Task: estimate the HSE06 hybrid DFT result for a (010)-oriented ordered AlP0.8Sb0.2 surface in Cm, no. 8 (film thickness 5.9 Å).
Answer: valence band maximum below the vacuum level 5.9 eV